At the r²SCAN level, Gd<sub>2</sub>CN<sub>3</sub>Cl (#65) shows a convex hull distance ΔE<sub>hull</sub> of 0.0 meV atom⁻¹, a cohesive energy of 6.02 eV atom⁻¹ and a density ρ of 5.95 g/cm³.
At the r²SCAN level, AgZrB (#63) shows an occupation n_4d per Zr atom of 3.0, a centre of gravity of the occupied Zr 4d states with respect to the Fermi energy of -2.57 eV, an occupation n_4d per Ag atom of 9.7, a centre of gravity of the occupied Ag 4d states with respect to the Fermi energy of -5.33 eV, an occupation n_2p per B atom of 2.6 and a centre of gravity of the occupied B 2p states with respect to the Fermi energy of -3.73 eV.
At the r²SCAN level, Ac2O3 (P-3m1) shows a DOS effective mass m<sub>d</sub>* of the conduction band of 0.33 m_0, an effective conduction band density of states (300 K) of 4.8e+18 per cm³, an energy separation to the next conduction band of 1.40 eV, a valence-band hole effective mass of 1.9 m_0, a density of states effective mass of holes of 7.6 m_0 and a N<sub>V</sub> (300 K) of 5.2e+20 per cm³.
According to r²SCAN, Zr<sub>2</sub>GeAs<sub>3</sub> (#115) has a C<sub>abs</sub>/V of a small sphere in water (400–700 nm) of 10 μm²/μm³ and a C<sub>abs</sub>/V of a small sphere in water (700–1350 nm) of 5.1 μm²/μm³.